r2SCAN run on intermetallic Fe2Ga9 (P21/c) finished: electrons per atom (filled shells, Fe 3d) = 7.0, band centre from the Fermi level (filled shells, Fe 3d) = -2.01 eV, electrons per atom (filled shells, Ga 4s) = 1.1, band centre from the Fermi level (filled shells, Ga 4s) = -6.08 eV, electrons per atom (filled shells, Ga 4p) = 2.0, band centre from the Fermi level (filled shells, Ga 4p) = -4.15 eV
r²SCAN+U run on lithium cobalt fluoride Li2CoF4 (C2/m) finished: energy above hull = 20 meV/atom, density = 3.41 g/cm³